Calculated properties

The (110) facet of In1 Zn1 Zr4 (C2/m, monoclinic) (14.5 Å film) was studied in LDA (remark: doubtful: it includes the strain energy of another functional's geometry), where its surface energy equals 1.84 J/m2.
The (100) facet of Ag1 Ba1 In1 P2 (C2/m, monoclinic) (12.9 Å film) was studied in r2SCAN, where its surface energy equals 0.37 J/m2.
The (010) facet of K2 Ni3 Se4 (Fddd, orthorhombic) (7.8 Å film) was studied in PET-OMat-S (machine-learned potential), where its surface energy equals 0.66 J/m2.
Within r2SCAN, the (11-20) facet of Ca1 Hg2 (P6/mmm, hexagonal) (4.9 Å film) is found to have a surface energy of 0.70 J/m2.